{"formula": "monoclinic Sr4CuCoN4", "sg": "C2/m", "case": "-0.5% biaxial strain in the (001) plane", "xc": "PET-MAD-S 1.6 (machine-learned potential)", "energy relative to the unstrained cell [meV/atom]": 0.394, "mean in-plane stress, positive in tension [GPa]": -0.677}
{"formula": "tetragonal ordered CsCl0.5Br0.5", "sg": "P4/mmm", "case": "+3.6% biaxial strain in the (001) plane, other dimensions held", "xc": "PBEsol", "energy relative to the unstrained cell [meV/atom]": 10.01, "mean in-plane stress, positive in tension [GPa]": 1.299}
{"formula": "tetragonal ZrOS", "sg": "P4/nmm", "case": "+2% biaxial strain in the (001) plane", "xc": "r2SCAN", "energy relative to the unstrained cell [meV/atom]": 10.90, "mean in-plane stress, positive in tension [GPa]": 6.136}
{"formula": "InScSTe2", "case": "sheet, +1% biaxial strain in its plane", "xc": "PET-OMat-S (machine-learned potential)", "energy relative to the unstrained cell [meV/atom]": 1.453, "mean in-plane stress, positive in tension [N/m]": 0.801}
{"formula": "rhombohedral ZnSnO3", "sg": "R3c", "case": "-0.75% uniaxial strain along [0001]", "xc": "PBE", "energy relative to the unstrained cell [meV/atom]": 0.432, "uniaxial stress, positive in tension [GPa]": -1.344}
{"formula": "rhombohedral Ge13Si", "sg": "R3m", "case": "+1.5% biaxial strain in the (10-10) plane", "xc": "r2SCAN", "energy relative to the unstrained cell [meV/atom]": 5.145, "mean in-plane stress, positive in tension [GPa]": 2.401}
{"formula": "BaNi2As2", "sg": "C2/m", "case": "+2% biaxial strain in the (001) plane", "xc": "CHGNet 0.3.0 (machine-learned potential)", "energy relative to the unstrained cell [meV/atom]": 1.521, "mean in-plane stress, positive in tension [GPa]": 0.858}
{"formula": "CrPb2O5", "sg": "C2/m", "case": "+1.6% uniaxial strain along [100], other dimensions held", "xc": "PET-MAD-S 1.6 (machine-learned potential)", "energy relative to the unstrained cell [meV/atom]": 1.002, "uniaxial stress, positive in tension [GPa]": 1.219}
{"formula": "WMoO4", "sg": "P-6m2", "case": "+1% uniaxial strain along [1-100]", "xc": "LDA", "energy relative to the unstrained cell [meV/atom]": 1.586, "uniaxial stress, positive in tension [GPa]": 4.704}
{"formula": "TiSnSe4", "case": "freestanding sheet, +3.2% biaxial strain in its plane", "xc": "PBEsol", "energy relative to the unstrained cell [meV/atom]": 16.80, "mean in-plane stress, positive in tension [N/m]": 2.149}
{"formula": "rhombohedral Te3MoO12", "sg": "R-3", "case": "+1% biaxial strain in the (0001) plane", "xc": "PET-OMat-S (machine-learned potential)", "energy relative to the unstrained cell [meV/atom]": 1.548, "mean in-plane stress, positive in tension [GPa]": 1.909}
{"formula": "trigonal ordered MoS1.5Se0.5", "sg": "P3m1", "case": "+3.6% uniaxial strain along [11-20]", "xc": "GFN1-xTB (tight binding)", "remark": "doubtful: it relaxed to a cell whose proportions differ from the given one's by over 8%", "energy relative to the unstrained cell [meV/atom]": 8.950, "uniaxial stress, positive in tension [GPa]": 4.151}
{"formula": "InGa5N6", "sg": "Cm", "case": "-0.5% biaxial strain in the (001) plane", "xc": "SevenNet-0 (machine-learned potential)", "energy relative to the unstrained cell [meV/atom]": 0.542, "mean in-plane stress, positive in tension [GPa]": -1.407}
{"formula": "tetragonal WGeSi", "sg": "I4mm", "case": "+2% biaxial strain in the (001) plane", "xc": "PET-OMat-S (machine-learned potential)", "energy relative to the unstrained cell [meV/atom]": 14.66, "mean in-plane stress, positive in tension [GPa]": 7.829}
{"formula": "Bi4NO4Br", "sg": "C2/m", "case": "-4.5% uniaxial strain along [010], other dimensions held", "xc": "PBE", "energy relative to the unstrained cell [meV/atom]": 17.51, "uniaxial stress, positive in tension [GPa]": -6.560}
{"formula": "trigonal ordered GaTe0.25Se0.75", "sg": "P3m1", "case": "-2% biaxial strain in the (0001) plane", "xc": "RPBE+D3", "energy relative to the unstrained cell [meV/atom]": 7.172, "mean in-plane stress, positive in tension [GPa]": -2.151}
{"formula": "BiAlO3", "sg": "R3m", "case": "+2.4% biaxial strain in the (0001) plane", "xc": "LDA", "energy relative to the unstrained cell [meV/atom]": 15.65, "mean in-plane stress, positive in tension [GPa]": 9.311}
{"formula": "trigonal ordered In0.5Ga0.5Sb", "sg": "P3m1", "case": "+3% shear strain between [11-20] and [1-100]", "xc": "PBE", "energy relative to the unstrained cell [meV/atom]": 2.052, "shear stress [GPa]": 0.648}
{"formula": "orthorhombic ordered Zn0.5Hg0.5Se0.5Te0.5", "sg": "Pmm2", "case": "+1% biaxial strain in the (100) plane, other dimensions held", "xc": "PBE+D3", "energy relative to the unstrained cell [meV/atom]": 1.598, "mean in-plane stress, positive in tension [GPa]": 1.098}
{"formula": "W3Ti4MoSi8", "sg": "Pm", "case": "+0.8% biaxial strain in the (010) plane", "xc": "SevenNet-l3i5 (machine-learned potential)", "energy relative to the unstrained cell [meV/atom]": 1.398, "mean in-plane stress, positive in tension [GPa]": 1.877}
{"formula": "orthorhombic Ga6SbBi5", "sg": "Pmm2", "case": "+2.4% uniaxial strain along [100], other dimensions held", "xc": "MACE-MPA-0 (machine-learned potential)", "energy relative to the unstrained cell [meV/atom]": 4.199, "uniaxial stress, positive in tension [GPa]": 1.683}
{"formula": "orthorhombic SrRuO3", "case": "-3% uniaxial strain along [001]", "xc": "SevenNet-l3i5 (machine-learned potential)", "energy relative to the unstrained cell [meV/atom]": 4.569, "uniaxial stress, positive in tension [GPa]": -3.762}
{"formula": "tetragonal ZrGeTe", "sg": "P4/nmm", "case": "-2.4% uniaxial strain along [001]", "xc": "PBE+D3(BJ)", "energy relative to the unstrained cell [meV/atom]": 6.541, "uniaxial stress, positive in tension [GPa]": -4.291}
{"formula": "tetragonal Cs2AgBiBr6", "sg": "P4/mmm", "case": "+1.5% uniaxial strain along [100]", "xc": "PET-OMAD-S (machine-learned potential)", "energy relative to the unstrained cell [meV/atom]": 1.102, "uniaxial stress, positive in tension [GPa]": 0.629}
{"formula": "monoclinic Na2In2GeS6", "sg": "Cc", "case": "+2.25% uniaxial strain along [100], other dimensions held", "xc": "PBE", "energy relative to the unstrained cell [meV/atom]": 1.296, "uniaxial stress, positive in tension [GPa]": 0.798}
{"formula": "CuPt-ordered In0.5Ga0.5P", "case": "+1% biaxial strain in the (0001) plane", "xc": "PBE", "energy relative to the unstrained cell [meV/atom]": 1.953, "mean in-plane stress, positive in tension [GPa]": 1.379}
{"formula": "tetragonal VCoNiSi6", "sg": "I4mm", "case": "+1% biaxial strain in the (001) plane", "xc": "MACE-MPA-0 (machine-learned potential)", "energy relative to the unstrained cell [meV/atom]": 1.188, "mean in-plane stress, positive in tension [GPa]": 1.397}
{"formula": "ZrRuN2", "sg": "R-3m", "case": "-3% uniaxial strain along [11-20]", "xc": "optB88-vdW", "energy relative to the unstrained cell [meV/atom]": 13.68, "uniaxial stress, positive in tension [GPa]": -13.43}
{"formula": "monoclinic Sn3Ge4Te7", "sg": "C2/m", "case": "+3% biaxial strain in the (010) plane", "xc": "PBE", "energy relative to the unstrained cell [meV/atom]": 13.86, "mean in-plane stress, positive in tension [GPa]": 2.213}
{"formula": "GeS", "case": "sheet, -0.5% biaxial strain in its plane", "xc": "PET-OMat-S (machine-learned potential)", "energy relative to the unstrained cell [meV/atom]": 0.282, "mean in-plane stress, positive in tension [N/m]": -0.227}
{"formula": "hexagonal BaHfNi4Al6", "sg": "P6/mmm", "case": "+2.4% biaxial strain in the (0001) plane, other dimensions held", "xc": "SevenNet-0 (machine-learned potential)", "energy relative to the unstrained cell [meV/atom]": 13.49, "mean in-plane stress, positive in tension [GPa]": 5.122}
{"formula": "rhombohedral La4Zr3O12", "sg": "R-3", "case": "+0.5% biaxial strain in the (0001) plane", "xc": "MACE-MPA-0 (machine-learned potential)", "energy relative to the unstrained cell [meV/atom]": 0.676, "mean in-plane stress, positive in tension [GPa]": 1.535}